First-principles data

Crystal & Symmetry & Theory & Result \\
\hline
MnPuI$_{6}$ & #162 & r2SCAN+U+rVV10 & size of the spin moment per manganese atom with spin-orbit interaction included 4.58 μB; size of the spin moment per plutonium atom with spin-orbit interaction included 4.14 μB \\
La6Fe2Au & Immm & DFT (r2SCAN) & size of the spin moment per lanthanum atom with spin-orbit interaction included 0.15 μB \\